Bi₅In₂Ba₅ (C2/m, #12) by r2SCAN+rVV10 (remark: metallic, and in good metals electrons carry most of the heat) => bulk over shear modulus 2.13, longitudinal sound speed 2.66 km/s, transverse sound speed 1.43 km/s, mean sound speed 1.60 km/s, Debye temperature 140 K, minimum lattice thermal conductivity 0.27 W/(m K)
TaLi₅O₅ (C2/c, #15) by r2SCAN => bulk over shear modulus 1.73, longitudinal sound speed 5.80 km/s, transverse sound speed 3.31 km/s, mean sound speed 3.68 km/s, Debye temperature 504 K, minimum lattice thermal conductivity 1.5 W/(m K)